{"formula": "chalcopyrite CuAlS2", "sg": "I-42d", "case": "(101) surface, ending in S over Al, S and Al, from the bulk band edges", "xc": "HSE06", "electron affinity [eV]": 3.23}
{"formula": "m-HfO2", "case": "V_O-V_O", "xc": "r2SCAN", "binding energy (positive if they attract) (v_O(+2) + v_O(+2) → v_O–v_O(+4)) [eV]": -0.84, "binding energy (positive if they attract) (v_O(+1) + v_O(+2) → v_O–v_O(+3)) [eV]": -0.38, "binding energy (positive if they attract) (v_O(+1) + v_O(+1) → v_O–v_O(+2)) [eV]": -0.28, "binding energy (positive if they attract) (v_O(0) + v_O(+1) → v_O–v_O(+1)) [eV]": 0.18, "binding energy (positive if they attract) (v_O(0) + v_O(0) → v_O–v_O(0)) [eV]": 0.07, "binding energy (positive if they attract) (v_O(-1) + v_O(0) → v_O–v_O(-1)) [eV]": 0.47}